Calculated properties

crystal, space group, system, functional, remark, result
monoclinic In6 P1 Sb5, No. 12, "(110) surface plane, slab thickness = 7.9 Å", HSE06, -, calculated E_g 0.73 eV
orthorhombic Cu5 Pd6 V1, No. 65, "(010) surface plane, slab thickness = 5.8 Å", HSE06, -, density of electronic states g(E) within roughly 0.2 eV on either side of the Fermi level 0.402 states/eV per atom
hexagonal B4 Y1 Zr1, No. 191, "(11-20) surface plane, slab thickness = 9.6 Å", PBEsol, -, specific surface energy 3.10 J/m^2
tetragonal Ir1 Pt1 Zr4, No. 124, "neutral Ir vacancy, relative to the pure elements, supercell of 24 atoms", optPBE-vdW, doubtful: it includes the strain energy of another functional's geometry, E_f 3.30 eV
tetragonal Cu6 Pd1 Rh1, No. 123, -, r2SCAN, -, density of electronic states g(E) within roughly 0.4 eV on either side of the Fermi level 0.641 states/eV per atom
hexagonal GST-147, No. 164, "Ge-site Pd, substitution level 1/4", PET-MAD-S 1.6 (machine-learned potential), doubtful: it includes the strain energy of another functional's geometry, substitution energy E_sub -0.12 eV
trigonal Hf1 S4 Se4 Zr3, No. 143, "S-site P (next to 1 Hf and 2 Zr), substitution level 1/12", HSE06+D3(BJ), doubtful: it includes the strain energy of another functional's geometry, substitution energy E_sub 3.04 eV
hexagonal Ag1 Dy1 Pb1, No. 186, -, HISS, -, density of electronic states g(E) within roughly 0.2 eV on either side of the Fermi level 0.109 states/eV per atom; spin polarization near the Fermi level 35.50 %; maximum atom-resolved spin moment 5.057 μ_B
tetragonal Au4 La1, No. 139, -, optB88-vdW, doubtful: it includes the strain energy of another functional's geometry, ΔE_f -0.62 eV/atom
tetragonal Ag1 Ca1 Sr1, No. 107, "neutral Sr vacancy, relative to the pure elements, supercell of 27 atoms", rMS-RPBEl, doubtful: it includes the strain energy of another functional's geometry, E_f 0.89 eV
orthorhombic Ba1 P2 Sr1 Zn1, No. 36, "(010) surface plane, slab thickness = 8.3 Å", PBEsol, -, ionisation energy 2.34 eV
rhombohedral calcium nitride hydride (Ca2NH), No. 166, "(11-20) surface plane, slab thickness = 14.1 Å", HISS, -, CBM depth below vacuum 1.27 eV
tetragonal Cu1 In2 P1 Se2, No. 119, -, PBEsol, without LO-TO splitting, highest phonon wavenumber at q = 0 (without LO–TO splitting) 310 1/cm
tetragonal Pt12 Ta1 Y3, No. 123, "neutral Y vacancy (site 2 of 2), 32-atom host supercell", r2SCAN, -, density of electronic states g(E) within roughly 0.4 eV on either side of the Fermi level 0.593 states/eV per atom
trigonal Co1 Ni3 Pt2, No. 164, -, r²SCAN+rVV10, -, density of electronic states g(E) within roughly 0.2 eV on either side of the Fermi level 1.071 states/eV per atom; spin polarization near the Fermi level -70.20 %; maximum atom-resolved spin moment 2.083 μ_B
tetragonal Ba1 O6 Sc2 Sr2, No. 139, "neutral Sc on the Sr site, relative to the pure elements, supercell of 33 atoms", r2SCAN, -, E_f 0.84 eV